compound	system	theory	remark	absolute IR intensity A per cell (E-field perpendicular to the surface) [km/mol]
α-cristobalite SiO2(101) with 4.9 single silanols per nm²	band of the O-H stretch of OH bonded to Zr (the highest in wavenumber of 3 such; one mode per cell) at the reacting site before the step Zr-O-H* + HfCl4 → Zr-O-HfCl3* + HCl (earlier: ZrCl4 binds at O-H and loses Cl as HCl, then H2O replaces the grafted group's Cl with OH, releasing HCl (three times)), 1.6 nm² cell	r2SCAN+rVV10	not checked against measurements	120